amorphous InGaO_x (In/Ga = 3/1), In atom (neighbours O at 2.09, 2.16, 2.20, 2.27, 2.27 and 2.27 Å; nearest metal Ga at 3.25 Å; 5.6 Å from the defect) at an O vacancy holding one H (charge 0; as H on metal; the missing O was bonded to 2 In and 1 Ga; nearest metals In at 2.0 Å, Ga at 2.2 Å, Ga at 2.9 Å, In at 3.3 Å and In at 3.6 Å) | HSE06 on r2SCAN geometries (remark: a learned potential made the glass; it may ionize in a larger cell; this form is never the stable one in HSE06) | atomic s spin population ρ<sub>s</sub> in the PAW sphere 0.005 electrons | p-orbital spin population in the atom's PAW sphere 0.001 electrons | net spin of d character in the atom's projector augmented-wave sphere 0.001 electrons
w-ZnO with 4.17% Ce and 4.17% compensating vacancies on the cation sublattice, stress-free, one quasi-random Zn44Ce2O48 cell, uniform polarization reversal through the layered hexagonal structure | r²SCAN (remark: the same calculation in r2SCAN+rVV10 missed its lab check; includes an atom's hop to another site; real films switch at far lower fields) | ideal coercive field from the steepest point of the switching energy profile, forward 18.3 MV/cm | backward intrinsic coercive field (maximum-slope estimate from the switching path) 17.9 MV/cm
splitting of the Ge-Ge bond by HF under aqueous conditions in the GeH<sub>2</sub>(GeH<sub>3</sub>)-GeH<sub>3</sub> cluster representing germanium, 1 further explicit water, etchant at 1 mol/L, direct path with no adduct | B3LYP-D4/C-PCM (remark: this method missed its lab check; ωB97M-V's barriers for Ge and SiGe are far above those from measured etch rates) | free energy difference at 25 °C between the two points that fix the ωB97M-V barrier (upper minus lower) 194.9 kJ/mol
amorphous-phase GeSe<sub>2</sub>, reaction Se-Se + HCl → Se-Cl + H-Se of one molecule with one Se-Se bond, at one 2.4 Å bond picked for a low transition state, with the attacked Se bonded to 1 Ge and 1 Se, and the leaving Se to 1 Ge and 1 Se at an angle of 94° to the bond | PBE0-D3(BJ) on r2SCAN+rVV10 geometries (remark: not checked against measurements; a learned potential made the glass) | ΔE(free molecule + empty glass → pre-reaction complex) 0.07 eV
wurtzite AlN (space group P63mc), Zn on Al's site next to interstitial H, net spin 0 μB at charge 0 and 1 μB at charge -1, in a metastable form at charge 0 | DD-r2SCAN (remark: one charge is never the lowest (negative U)) | mass-weighted displacement ΔQ between charge states 0 and -1 4.84 amu^½ Å | maximum atomic displacement between charge states 0 and -1 1.63 Å
gas–solid reaction 4 Ti(CH<sub>3</sub>)Cl<sub>3</sub>(g) + Al(CH<sub>3</sub>)<sub>3</sub>(g) → TiAl(s) + 3 TiCl<sub>4</sub>(g) + 7 CH<sub>3</sub>(g) | CCSD(T) with measured sublimation enthalpies and rev-vdW-DF2's formation energy of the solid | reaction enthalpy at 298 K 11.06 eV
a shorted capacitor of polar (Pca21) HfO2 (001) between Mo(110) electrodes, 8 cation planes thick, bcc Mo strained to fit the film, abrupt single-domain model, polarization counted from cubic fluorite, with 1/2 N added for each outermost cation at its top interface, polarized away from the top interface | TASK on r2SCAN+rVV10 geometries (remark: not checked against measurements) | out-of-plane electric field in the film (negative when opposite to the polarization) 2.4 MV/cm
non-crystalline In–Ga–Zn oxide with [In]:[Ga]:[Zn] = 1:4:1, Zn atom (bonded to 4 O; 2.59 Å from the defect) at interstitial H (charge -1; as H on metal; nearest metals Ga at 1.7 Å, Zn at 1.9 Å, Zn at 2.6 Å, Ga at 3.1 Å and Ga at 3.3 Å) | r²SCAN (remark: such values missed their lab check; a learned potential made the glass; usually not the lowest form at this charge) | electric quadrupole interaction constant C_Q(⁶⁷Zn) 20.1 MHz | asymmetry parameter η of the electric field gradient tensor 0.49
2H-CdS (P6₃mc) doped with I at 6.25% of the S sites (1.2×10²¹ I per cm³), periodic array of neutral dopants, at the undoped r2SCAN+rVV10 lattice, no spin-orbit coupling | HSE06 on r2SCAN geometries (remark: not checked against measurements) | electron–dopant coupling strength (RMS matrix element × cell volume, Δk = 0.47 Å⁻¹, 0.85 eV from the CB edge) 62 eV Å³
OH-terminated α-cristobalite SiO<sub>2</sub>(101) with 4.9 single Si-OH groups per nm², band of the antisymmetric C-H stretch of CH3 bonded to O (2 modes per cell) at the reacting site after the step O-H* + Hf(MeCp)2Me(OMe) → O-Hf(MeCp)Me(OMe)* + MeCpH, 1.6 nm² cell | r2SCAN+rVV10 (remark: such values missed their lab check in r2SCAN+rVV10; the product may have lower forms) | lower end of the band's harmonic frequency range 3058 1/cm | harmonic wave number of the uppermost mode in the band 3077 1/cm | harmonic infrared absorption frequency for surface-normal polarisation 3058 1/cm | harmonic wavenumber ν̃ probed by an in-plane electric field 3076 1/cm
diamond-cubic Ge (space group Fd-3m), Ru on Ge's site, at the measured lattice, charge -1, spin 1/2, about C3v symmetry, nucleus: Ge with 4 Ge at 2.44 to 2.45 Å, 8.08 Å from the atom with the most spin, mean of 3 alike | r2SCAN on HSE06 geometries (remark: sensitive to the k-mesh) | Voronoi atomic spin population ρ 0.009 electrons
free-standing (110) slab of tetragonal (P42/nmc) Hf<sub>0.5</sub>Zr<sub>0.5</sub>O<sub>2</sub> with 12 cation layers, indexed on a 3.6 × 3.6 × 5.2 Å cell, Hf and Zr in alternate planes, bare | r2SCAN+rVV10 (remark: not checked against measurements; it may have no barrier to the lower form; only metastable) | interlayer separation Δz between cation planes 1 and 2 (plane 1 at the surface, two-face average) 2.661 Å | interlayer separation Δz between cation planes 2 and 3 (plane 1 at the surface, two-face average) 2.648 Å | interlayer separation Δz between cation planes 3 and 4 (plane 1 at the surface, two-face average) 2.576 Å | interlayer separation Δz between cation planes 4 and 5 (plane 1 at the surface, two-face average) 2.562 Å | interlayer separation Δz between cation planes 5 and 6 (plane 1 at the surface, two-face average) 2.533 Å | interlayer separation Δz between cation planes 6 and 7 (plane 1 at the surface, two-face average) 2.533 Å
CdSe (space group P6<sub>3</sub>mc), wurtzite structure, in shear on (10-10) along [-12-10], other stresses relaxed | RPBE (remark: not checked against measurements) | engineering shear strain γ at the ideal shear strength 31.5 %
the reaction SiH3SiHSiH3* → SiH3SiH* + SiH3* on Ni/Si-terminated NiSi(010) (axes b < a < c) | rev-vdW-DF2 (remark: the surface itself rearranges) | TS bond distance of the cleaving Si–Si bond 3.26 Å | imaginary frequency of the transition state (magnitude, rigid slab) 88 1/cm | q<sub>ads</sub>(TS), net Bader charge 0.41 e | E<sub>ZPE</sub>(TS) − E<sub>ZPE</sub>(IS) -0.01 eV
amorphous GaZnO_x (Ga/Zn = 1/1), O atom (neighbours Zn at 1.95 Å (which has 4 O), Ga at 1.97 Å (4 O), Zn at 2.00 Å (4 O), Ga at 2.01 Å (4 O); 2.06 Å from the defect) at an O vacancy (charge +2; the missing O was bonded to 1 Ga and 2 Zn; nearest metals Ga at 1.8 Å, Zn at 2.1 Å, Zn at 2.2 Å, Ga at 3.2 Å and Zn at 3.5 Å), 1 eV broadening, energy scale calibrated to ZnO's measured peak | LAK with a full core hole on r2SCAN geometries (remark: not checked against measurements; a learned potential made the glass) | O K-edge XANES peak height (absolute cross section, peak 1 of 3) 1.45 Mb | X-ray absorption cross-section σ at the 2nd of 3 O K-edge peaks 1.24 Mb | absolute height of the 3rd of 3 oxygen K-edge absorption peaks 0.43 Mb
wurtzite GaN (space group P6<sub>3</sub>mc), (Be<sub>Ga</sub> + P<sub>N</sub>) complex, charge 0, Cs symmetry | HSE06 at r2SCAN's lattice | average distance between the defect Be atom and 3 neighboring N atoms 1.733 Å
Mo (space group Im-3m), cleavage along a (100) plane doped with As at Mo sites, 2.52 As per nm² or 1 per 4 primitive cells of the plane, neutral cell, cut between atomic planes 1.58 Å apart | r²SCAN (remark: r2SCAN probably overstates the clean faces' magnetism) | unrelaxed separation energy at an opening displacement of 2.2 Å 5.492 J/m² | unrelaxed W<sub>sep</sub> at large separation 6.455 J/m²
(001)-oriented polar orthorhombic Hf<sub>0.5</sub>Zr<sub>0.5</sub>O<sub>2</sub> (space group Pca2_1) between short-circuited (110)-oriented molybdenum electrodes, 8 cation planes thick, ordered alloy, bcc Mo strained to fit the film, abrupt single-domain model, polarization counted from cubic fluorite, with 1/6 O removed for each outermost cation at its top interface, polarized away from the top interface | LDA on r2SCAN+rVV10 geometries (remark: not checked against measurements) | out-of-plane electric field in the film (negative when opposite to the polarization) -0.6 MV/cm
the reaction Rh(acac)(cod)* → Rh(cyclo[CH2CH2CHCHCH2CHCHCH])(acac)* + H* on Rh(211) precovered with 11.2 H per nm², 1.78 nm² cell, acac: acetylacetonate, cod: 1,5-cyclooctadiene | optB88-vdW//rev-vdW-DF2 (remark: the same calculation in rev-vdW-DF2 missed its lab check on clean surfaces' barriers; the clean surface was searched harder than the layer; it binds differently on the clean surface) | coverage-induced shift of the transition-state energy from its clean-surface value, both relative to the gas phase 1.86 eV
gas-phase ion-pair formation e⁻ + YH(OiPr)2 → YH(OiPr)⁺ + OiPr⁻ + e⁻ | r2SCAN-D4//ωB97X-D3(BJ) (remark: not checked against measurements) | thermochemical threshold E<sub>th</sub>(0 K) 8.71 eV
amorphous In-Zn oxide (In:Zn = 1:2), O atom (bonded to 2 In and 2 Zn; 2.42 Å from the defect) at an O vacancy (charge +2; the missing O was bonded to 2 In and 2 Zn; nearest metals Zn at 2.1 Å, Zn at 2.3 Å, In at 2.4 Å, In at 2.4 Å and Zn at 2.8 Å) | r²SCAN (remark: not checked against measurements; a learned potential made the glass; includes a lasting rearrangement of the glass; without the cell's charged background, about 0.2 eV higher per unit of positive charge; with the core hole its sign may differ) | initial-state contribution to the O 1s binding energy shift from the average over O atoms in the defect-free film 0.03 eV | O 1s binding energy shift without final-state effects, relative to the same atom in the absence of the defect 0.17 eV
non-crystalline In–Ga–Zn oxide with [In]:[Ga]:[Zn] = 1:1:2, In atom (bonded to 6 O; to 5 O without the defect; 3.75 Å from the defect) at interstitial H (charge -1; as H on metal; nearest metals Zn at 1.6 Å, Ga at 1.8 Å, Zn at 2.9 Å, Ga at 3.0 Å and Ga at 3.3 Å) | LAK on r2SCAN geometries (remark: such values missed their lab check, which had only other elements; a learned potential made the glass; usually not the lowest form at this charge; includes a lasting rearrangement of the glass) | quadrupole coupling constant C_Q of ¹¹⁵In 109 MHz
2H-WSe<sub>2</sub> (P63/mmc) doped on the Se site to Sb/(Sb + Se) = 6.25% (2.0×10²¹ cm⁻³), bulk layered crystal, periodic array of neutral dopants, at the undoped r2SCAN+rVV10 lattice, no spin-orbit coupling | TASK on r2SCAN+rVV10 geometries (remark: not checked against measurements) | energy shift of the lowest minority-spin split CBM level relative to the undoped host 0.031 eV | spectral weight carried by the lowest level split from the bottom of the conduction band, for minority spin 79 % | minority-spin CB edge shift (doped − undoped), second-lowest split level 0.095 eV | minority-spin spectral weight of the second-lowest level of the split conduction band edge 9 %
4H-SiC (space group P6<sub>3</sub>mc), point defect Al<sub>Si</sub>, on the hexagonal site of Si, net spin 1 μB at charge 0 and 0 μB at charge -1 | HISS (remark: from an extrapolated curve; such barriers missed their lab check, and real ones can be far lower) | Marcus activation energy for hole capture by the defect in charge state -1 0.02 eV